compound  space group  case  functional  remark  result  expt.
Nb2Mo2S3Se5  Cm  -  r2SCAN+D3(BJ)  -  unit cell dimension a 15.83 Å; b lattice parameter 3.332 Å; unit-cell edge length c 11.55 Å  -
Sn2HfS3Se3  -  neutral Sn-on-S antisite (next to 3 Sn) in a sheet, 27-atom host supercell, chemical potentials taken from the elemental phases  GGA-PBEsol  -  E_form 1.17 eV  -
IrSnSe4  C2/m  sheet, 1 layer  HSE06+D3(BJ)  -  work function φ 6.18 eV  -
tetragonal Pd3FeTi4  P4/mmm  (1 1 0) facet, 8.0 Å thin film  HSE12s  -  electronic DOS in a window of about ±0.2 eV centered on the Fermi energy 0.666 states/eV per atom  -
MnFe4Al3  P4/mmm  (110) surface, 4.0 Å film  r²SCAN  -  net magnetic moment μ 1.82 μ_B/atom  -
orthorhombic Zr3S2  Fmmm  -  HSE  -  V/N 19.2 Å^3/atom  -
A15 AlMo3  -  Si incorporated on the Al sublattice, 1 out of 8  r2SCAN-L  -  electronic DOS in a window of about ±0.4 eV centered on the Fermi energy 0.466 states/eV per atom  -
La2MgP2  -  (100) thin film, roughly 12 angstroms thick, using the ordered phase's crystallographic axes  HSE  -  work function φ 2.87 eV  -
L1₂-ordered AgPt3  -  (3 1 1) facet, 5.9 Å thin film  r²SCAN  -  work function φ 5.05 eV  -
orthorhombic InSc4S2  Cmcm  -  AM05  -  electronic DOS in a window of about ±0.4 eV centered on the Fermi energy 0.648 states/eV per atom  -
In2BiSbO4  P2/m  -  HSEsol  doubtful: it includes the strain energy of another functional's geometry  enthalpy of mixing ΔH_mix from the R-3m end members InBiO2 and InSbO2 -4.304 meV atom⁻¹  -
R-Nb2O5  -  (0 1 0) facet, 9.6 Å thin film  N12  -  electron affinity (EA) 4.09 eV  Nb2O5 (phase not stated): electron affinity 4.25 eV
trigonal CaBaLi2P2  P-3m1  neutral Ar in an interstitial position, cell size N_atoms = 54  HSE  -  calculated largest spacing between adjacent energy levels near the Fermi level 1.362 eV; calculated gap between the highest occupied and lowest unoccupied levels 1.362 eV  -
tetragonal In2Pt9W  P4/mmm  -  DFT-LDA  doubtful: it includes the strain energy of another functional's geometry  heat of formation -0.35 eV/atom  -
trigonal Cd3Mg3Se2Te4  P3m1  In incorporated on the Cd sublattice (site 1 of 3), 1 out of 9  MS0  doubtful: it includes the strain energy of another functional's geometry  ΔE_sub 1.14 eV  -
La2WO6  P21/c  -  GW (G₀W₀@HSE06)  -  calculated largest spacing between adjacent energy levels near the Fermi level 5.423 eV; calculated gap between the highest occupied and lowest unoccupied levels 5.423 eV  -
monoclinic Pt10GeSi4  C2/m  (1 1 0) facet, 10.7 Å thin film  HSE  doubtful: it includes the strain energy of another functional's geometry  surface energy σ 2.02 J m-2  -
orthorhombic Sn2GaAu2  Cmc2_1  -  HSE  -  calculated bandgap energy 0.00 eV  -
monoclinic BiPd6Mg4Sb  C2/m  -  r²SCAN  -  electronic DOS in a window of about ±0.4 eV centered on the Fermi energy 0.326 states/eV per atom; enthalpy of mixing ΔH_mix from the P-3m1 end members Mg2Pd3Sb and Mg2Pd3Bi -0.634 meV atom⁻¹  -
tetragonal VTaP2O10  P4mm  -  r²SCAN  -  bulk modulus 107 GPa  -
SrZn11  I41/amd  Cd substituting for Zn (site 1 of 3), 1 in 22  r2SCAN+SOC  -  electronic DOS in a window of about ±0.4 eV centered on the Fermi energy 0.184 states/eV per atom  -
monoclinic Zn2MgS3  Cm  In incorporated on the Zn sublattice, 1 out of 10  GGA-PBEsol  doubtful: it relaxed to a cell whose proportions differ from the given one's by over 8%  total magnetic moment per cell 0.924 Bohr magnetons; maximum site-projected spin moment 0.230 Bohr magnetons  -
cubic In2Ag  Fm-3m  neutral O in an interstitial position, cell size N_atoms = 24  BLYP  -  electronic DOS in a window of about ±0.4 eV centered on the Fermi energy 0.354 states/eV per atom  -
In2GaAs2Sb  I-4m2  (100) surface, 4.3 Å film  HSE  -  calculated bandgap energy 1.25 eV  -
hexagonal Sn3PtIr2La3  P-62m  (10-10) facet, 19.4 Å thin film  r2SCAN+SOC  doubtful: it includes the strain energy of another functional's geometry  surface energy σ 1.12 J m-2  -
cubic InLa7  Fm-3m  -  BEEF-vdW  -  electronic DOS in a window of about ±0.4 eV centered on the Fermi energy 1.611 states/eV per atom  -
orthorhombic CuCoC8N12  Cmmm  -  PBEsol+SOC  not the ground state  maximum on-site orbital magnetic moment (absolute value) 0.091 Bohr magnetons  -
trigonal Ac2S2Te  P-3m1  -  r²SCAN  -  calculated bandgap energy 2.65 eV  -
Sr2Sb2Te  I4/mmm  (101) surface, 12.5 Å film  MS0  doubtful: it includes the strain energy of another functional's geometry  surface energy σ 0.42 J m-2  -
triclinic InKIBr2  P1  -  SCAN+rVV10  doubtful: it includes the strain energy of another functional's geometry  enthalpy of mixing ΔH_mix from the R3 end members KInI3 and KInBr3 3.767 meV atom⁻¹  -
Ga2Mo2Hf  -  (100) thin film, thickness t ≈ 10 Å (ordered-cell indices), In substitution at the outermost Ga sites  BEEF-vdW  -  work function φ 4.54 eV  -
hexagonal ScKO2  P6_3/mmc  (11-20) facet, 8.0 Å thin film  GGA-PBEsol  -  surface energy σ 1.04 J m-2  -